First-principles data

Compound, Functional, Result
tetragonal CoPt (101) grown on rutile-type RuO₂ (101), r2SCAN+rVV10, shortest distance across 1.83 Å
"body-centered cubic Nb (110) grown on trigonal Si₃N₄ (101̄0), fit 2", r2SCAN+rVV10, shortest distance across 2.10 Å; interface dipole -1.43 eV